Computed values

We ran PBEsol on cubic Laves phase Ru2La and found that its density of states within about 0.2 eV of the Fermi level is 1.276 states/eV per atom, its elastic constant C11 is 156.3 GPa, its elastic constant C12 is 164.9 GPa and its elastic constant C44 is 10.28 GPa.